Calculated properties

Within r2SCAN+D4, Cs2LiAlCl6 [Fm-3m] (at 0.5 GPa) is found to have a calculated band gap of 4.8 eV.

Within DFT (PBEsol), Y2SrBaSe6 [Cm, #8] is found to have an elastic Debye temperature of 181.3 K.

HgCa2Ge [Fm-3m, #225] was studied in DFT-LDA, where its lowest optical phonon at the zone centre (negative if imaginary) equals 73.10 cm⁻¹.

AlRh3Y2 [R-3m, #166] was studied in PET-OMat-S (machine-learned potential), where its volume equals 18 Å³ per atom.